monoclinic RbAgS3(001) (space group C2/c), d_slab = 14.0 Å; DFT-HSE06; calculated smallest direct gap 2.623 eV
trigonal CaMg2AsSb(11-20) (space group P3m1), d_slab = 11.2 Å; HSEsol; calculated smallest direct gap 1.517 eV
rhombohedral CsLiTlBi(11-20) (space group R3m), d_slab = 7.3 Å; DFT-r2SCAN; calculated smallest direct gap 0.657 eV
tetragonal BeAg2SnS4(100) (space group I-42m), d_slab = 10.5 Å; DFT-HSE06; calculated smallest direct gap 1.797 eV
monoclinic Nb2Sn3S10 (space group C2/m), atomically thin sheet, thickness 1 layer; rev-vdW-DF2; calculated smallest direct gap 0.515 eV
tetragonal Pb3Sn2SeTe4(110) (space group I4/mmm), d_slab = 9.5 Å; DFT-HSE06; calculated smallest direct gap 0.844 eV
trigonal BeCdZnTe3(11-20) (space group P3m1), d_slab = 8.5 Å; DFT-HSE06; calculated smallest direct gap 2.700 eV
rhombohedral CdZn2S2Se(11-20) (space group R3m), d_slab = 5.9 Å; DFT-r2SCAN; calculated smallest direct gap 2.590 eV
HgGa2Se2 (space group C2/m), (010) surface, 5.6 Å film; TM; calculated smallest direct gap 0.809 eV
tetragonal magnesium selenate(100) (space group I-4), d_slab = 10.8 Å; vdW-DF3-opt1; calculated smallest direct gap 3.453 eV
monoclinic Hg2Zn2STe3(010) (space group Cm), d_slab = 8.7 Å; DFT-HSE06; calculated smallest direct gap 1.920 eV
zinc blende ZnPo(110), d_slab = 11.1 Å; HISS; calculated smallest direct gap 1.643 eV
rhombohedral CdZn4SeTe4(11-20) (space group R3m), d_slab = 4.3 Å; DFT-PBEsol; calculated smallest direct gap 2.290 eV
Cd2ZnSeTe2 (space group Cmc21); r²SCAN+D3(BJ)-ATM; calculated smallest direct gap 1.351 eV
orthorhombic Sn2ZnO3 (space group Pmmn); HSE06+D3; calculated smallest direct gap 2.138 eV
cubic TaPtAl (space group F-43m); HSE03; calculated smallest direct gap 1.050 eV